RbOH (Cmc21), (010) surface / r2SCAN+rVV10 / ionization potential (IP): 3.92 eV
zirconium silicon telluride (I4/mmm, no. 139), (001) facet / r2SCAN+rVV10 / workfunction: 4.89 eV
D022 MoNi<sub>3</sub> / r²SCAN / ΔH<sub>f</sub>: -0.03 eV per atom
NbRhSn half-Heusler, (311) facet / r2SCAN+rVV10 (remark: may be polar) / E<sub>surf</sub>: 2.36 J/m²
calcium silicon nitride (P2<sub>1</sub>2<sub>1</sub>2<sub>1</sub>, no. 19) / r²SCAN / magnetic moment: 0.00 μB/atom
Cu2O, doped with 10^15.1 cm⁻³ K, grown at 700 °C with anion share 1 / VASP (PBEsol) / acceptor ionisation energy: 0.145 eV
CeFeGe<sub>3</sub> (I4mm, no. 107) / r²SCAN / density: 7.40 g/cc / energy relative to competing phases: 18 meV/atom / cohesive energy (E<sub>coh</sub>): 4.48 eV per atom / Fermi-level density of states: 0.50 per eV per atom
crystal of GaSb grown at anion share 0.9 and a temperature of 700 °C, with zinc doping of 10^20.17 per cm³ / VASP (PBEsol with hybrid band edges) / log10 p (cm^-3): 20.17 / log10 of the compensating charge density in cm⁻³: 17.8 / thermodynamic supersaturation: -0.193 eV
calcite-type InBO3 (R-3c) / NEVPT2 / Cr³⁺ ⁴T2 band energy: 1.86 eV / position of the Cr³⁺ ⁴T_1(⁴F) absorption band: 2.84 eV
NaVN<sub>2</sub> (I-42d, no. 122) / GGA-PBEsol / density: 3.15 g/cc
SnF4 (Fdd2), (111) surface, another cut / r2SCAN+rVV10 (remark: perhaps lowered by a distortion) / E<sub>surf</sub>: 0.54 J/m²
Y<sub>2</sub>ThCu<sub>4</sub> (Immm, no. 71), hydrogen at an interstitial site / r²SCAN / binding energy E<sub>b</sub> of one inserted H atom: 0.93 eV / relaxation volume of one H interstitial: 0.8 Å^3 / change in total cell magnetisation on addition of one hydrogen atom: 0.00 Bohr magnetons
SmSF (Amm2) / r²SCAN / elongation of the crystal's equilibrium form: 1.04
Sc<sub>2</sub>Pd<sub>2</sub>Pb (P4/mbm, no. 127) / GGA-PBEsol / cell volume per atom: 19.0 Å³/atom
AlSb, doped with 10^18.5 cm⁻³ Zn, grown at 525 °C with anion share 0.5 and 10^−2.5 bar of hydrogen / our DFT code (r2SCAN) / log10 p (cm^-3): 18.45 / log₁₀ of the solubility C<sub>sol</sub> in cm⁻³: 19.99 / thermodynamic supersaturation: -0.512 eV
silicon grown at 1100 °C with zinc and phosphorus doping concentrations of 10^16.95 and 10^16.56 cm⁻³ / HSE (25% exact exchange in Si, 33% in Ge) defect energies with mass action (remark: in holes, at the solubility limit) / log10 of the doping limit per cubic centimeter: 4.899